Simulation summary

* InGa8Al2 (space group C2/m): r2SCAN meta-GGA interband ε2 (3 eV) 12, interband ε2 (5 eV) 2.6
* LaRh2Sn4 (space group Pnma): r2SCAN meta-GGA resistivity times mean free path along worst axis 81.1 ×10⁻¹⁶ Ω m²
* V₃Co₄Zn (space group P4/mmm): r2SCAN meta-GGA magnetisation 0.61 T, spin polarisation at Fermi level 95 %
* K₃Ag₂O₄ (space group Cmcm): r2SCAN meta-GGA mean Bader charge (K) 0.83 e, mean Bader charge (Ag) 0.89 e, mean Bader charge (O) -1.07 e
* La5PtAg4 (space group P4/mmm): r2SCAN meta-GGA shear modulus 15.8 GPa, Young's modulus 43.6 GPa, Poisson ratio 0.38, density 8.10 g/cm³, hydrostatic bulk modulus 59.6 GPa, universal anisotropy index 0.10
* C₁₂H₆N₄ (space group P1̄): r2SCAN+rVV10 elastic constant (C11) 17.9 GPa, elastic constant (C12) 5.8 GPa, elastic constant (C13) 12.3 GPa, elastic constant (C22) 17.6 GPa, elastic constant (C23) 17.8 GPa, elastic constant (C33) 97.2 GPa
* LiPbClF₂ (space group Cmcm): HSE06 hybrid DFT calculated least direct gap 5.74 eV, calculated band gap with spin-orbit coupling 4.83 eV, calculated least direct gap with spin-orbit coupling 5.17 eV
* MgAg2 (space group Cmcm): r2SCAN meta-GGA nearest neighbours (Mg–Ag) 2.84 Å
* RbSrCl₃ (space group Pm3̄m): r2SCAN+rVV10 bulk modulus 24 GPa
* Rb2LiNiCl6 (space group P-3m1): r2SCAN+U+rVV10 sunlight absorbed by an opaque piece 84 %, daylight through a 10 nm film 97 %, width of hyperbolic range 0.17 eV, mean interband ε2 from 800 to 2500 nm 2.5
* Zr₂Ga₃ (space group Fdd2): r2SCAN meta-GGA states at the Fermi level 0.46 per eV per atom
* CeAgAl3 (space group I4mm): r2SCAN meta-GGA mean Bader basin volume (Ce) 22.6 Å³, mean Bader basin volume (Ag) 30.5 Å³, mean Bader basin volume (Al) 16.6 Å³